formula	symmetry	system	method	result	experiment
NiCu3Ag2	P-3m1	+2% uniaxial strain along [0001]	DFT-HSE06	electronic density of states near the Fermi level (within about 0.2 eV) 0.326 states/eV per atom; E(ε) − E(0) 2.846 meV/atom; uniaxial stress (tension positive) 3.157 GPa	-
GePb5C2	R3m, #160	-	r²SCAN+SOC	electronic density of states near the Fermi level (within about 0.2 eV) 0.301 states/eV per atom	-
LaScPt2	Amm2, #38	-	BEEF-vdW	electronic density of states near the Fermi level (within about 0.2 eV) 0.741 states/eV per atom; avg. Fermi velocity v_F 3.779 10⁵ m/s	-
MnAg2AuS4	I-42m, #121	+1% biaxial strain in the (001) plane	DFT (LDA)	electronic density of states near the Fermi level (within about 0.2 eV) 0.451 states/eV per atom; spin polarisation near the Fermi level 63.03 %; highest spin magnetic moment among all atomic sites 2.247 Bohr magnetons	-
PbSi6C	P3m1, #156	-	DFT-r2SCAN	electronic density of states near the Fermi level (within about 0.2 eV) 0.215 states/eV per atom	-
Co2Al3	P-3m1, #164	-	DFT-HSE06	electronic density of states near the Fermi level (within about 0.2 eV) 0.552 states/eV per atom; G_Hill 83.92 GPa; Hill Young's modulus E_H 213.5 GPa; elastic stiffness coefficient c11 270.6 GPa; elastic stiffness coefficient c12 107.9 GPa; elastic stiffness coefficient c13 83.57 GPa	-
MgNi2In	P4/mmm, #123	-	HSE03	electronic density of states near the Fermi level (within about 0.2 eV) 0.421 states/eV per atom; avg. Fermi velocity v_F 6.229 10⁵ m/s	-
ZrNbMo	I4mm, #107	-	DFT (LDA)	electronic density of states near the Fermi level (within about 0.2 eV) 1.211 states/eV per atom; avg. Fermi velocity v_F 3.239 10⁵ m/s	-
ordered In0.5Al1.5NAs	Cm, #8	-	SOGGA	electronic density of states near the Fermi level (within about 0.2 eV) 0.111 states/eV per atom	-
CoSn2	I4/mcm, #140	+1.5% uniaxial strain along [110]	MS2	electronic density of states near the Fermi level (within about 0.2 eV) 0.422 states/eV per atom	-
A15 Ta3Sn	-	-3.6% biaxial strain in the (001) plane, other dimensions held	r²SCAN+SOC	electronic density of states near the Fermi level (within about 0.2 eV) 0.983 states/eV per atom; E(ε) − E(0) 71.45 meV/atom; avg. in-plane stress (+ = tension) -19.06 GPa	-
V4W	R-3m	-	r²SCAN+SOC	electronic density of states near the Fermi level (within about 0.2 eV) 1.375 states/eV per atom	-
ordered Ba0.5Ca0.5CuZn	P-3m1, #164	-	DFT-PBEsol	electronic density of states near the Fermi level (within about 0.2 eV) 0.615 states/eV per atom; G_Hill 10.09 GPa; Hill Young's modulus E_H 28.05 GPa; elastic stiffness coefficient c11 70.16 GPa; elastic stiffness coefficient c12 39.96 GPa; elastic stiffness coefficient c13 40.65 GPa	-
Mg3RhCd2	P4/mmm	-	DFT (LDA)	electronic density of states near the Fermi level (within about 0.2 eV) 0.298 states/eV per atom	-
rock-salt TaC	Fm-3m	+2.25% shear strain between [001] and [110]	DFT-HSE06	electronic density of states near the Fermi level (within about 0.2 eV) 0.257 states/eV per atom; avg. Fermi velocity v_F 11.61 10⁵ m/s; E(ε) − E(0) 3.610 meV/atom; τ 4.764 GPa	-
AgZrTa	Cmme, #67	-	WC	electronic density of states near the Fermi level (within about 0.2 eV) 0.963 states/eV per atom	-
TiGa2Al	I-4m2, #119	on the lattice of ZrGa2Al	SCAN+rVV10	electronic density of states near the Fermi level (within about 0.2 eV) 0.367 states/eV per atom; avg. Fermi velocity v_F 5.730 10⁵ m/s	-
rhombohedral perovskite LaCuO3	-	-	OFR2	electronic density of states near the Fermi level (within about 0.2 eV) 0.273 states/eV per atom	-
A15 V3Sn	-	+1% biaxial strain in the (001) plane, other dimensions held	DFT-PBEsol	electronic density of states near the Fermi level (within about 0.2 eV) 1.591 states/eV per atom; E(ε) − E(0) 3.188 meV/atom; avg. in-plane stress (+ = tension) 3.523 GPa	-
CaF2-type CoSi2	-	-	DFT-r2SCAN	electronic density of states near the Fermi level (within about 0.2 eV) 0.325 states/eV per atom; avg. Fermi velocity v_F 7.856 10⁵ m/s; free-carrier plasma energy averaged over all directions 6.550 eV; orientation-averaged ρλ product 9.334 10⁻¹⁶ Ω m²	plasma energy = 5.8 eV (optical)
BaHgAsH	P4/nmm, #129	-1.5% biaxial strain in the (001) plane, other dimensions held	MGGAC	electronic density of states near the Fermi level (within about 0.2 eV) 0.043 states/eV per atom	-
MgRuAs	P4/nmm, #129	-	rMS-RPBEl	electronic density of states near the Fermi level (within about 0.2 eV) 0.560 states/eV per atom	-
Fe2Ni2Tl	R-3m, #166	-	optB86b-vdW	electronic density of states near the Fermi level (within about 0.2 eV) 1.076 states/eV per atom; spin polarisation near the Fermi level -60.50 %; highest spin magnetic moment among all atomic sites 2.654 Bohr magnetons	-
PdAg3	P63/mmc, #194	-	DFT-PBEsol	electronic density of states near the Fermi level (within about 0.2 eV) 0.279 states/eV per atom	-
Mg2NiAu	Fm-3m, #225	on the lattice of Mg2NiCu	DFT (LDA)	electronic density of states near the Fermi level (within about 0.2 eV) 0.372 states/eV per atom; avg. Fermi velocity v_F 8.901 10⁵ m/s; highest spin magnetic moment among all atomic sites 0.000 Bohr magnetons	-
MoNi	P21/m, #11	-	mBEEF	electronic density of states near the Fermi level (within about 0.2 eV) 0.860 states/eV per atom	-
Zr3In	P63/mmc, #194	-	DFT-r2SCAN	electronic density of states near the Fermi level (within about 0.2 eV) 0.894 states/eV per atom	-
Ta3Nb4	I4/mmm, #139	+1.5% biaxial strain in the (110) plane, other dimensions held	mBEEF	electronic density of states near the Fermi level (within about 0.2 eV) 1.553 states/eV per atom	-
Zr6C2O	P-31m, #162	-	LDA (VWN)	electronic density of states near the Fermi level (within about 0.2 eV) 0.982 states/eV per atom	-
Nb2C	P42/mnm, #136	-	SCAN	electronic density of states near the Fermi level (within about 0.2 eV) 0.511 states/eV per atom	-
CrRh2	P63/mmc, #194	+2% biaxial strain in the (11-20) plane	SCAN+rVV10	electronic density of states near the Fermi level (within about 0.2 eV) 0.741 states/eV per atom; E(ε) − E(0) 15.11 meV/atom; avg. in-plane stress (+ = tension) 10.13 GPa	-
Au	Fm-3m	-	GAM	electronic density of states near the Fermi level (within about 0.2 eV) 0.284 states/eV per atom; avg. Fermi velocity v_F 13.79 10⁵ m/s; free-carrier plasma energy averaged over all directions 8.739 eV; orientation-averaged ρλ product 8.985 10⁻¹⁶ Ω m²	plasma energy = 8.83 eV (optical constants)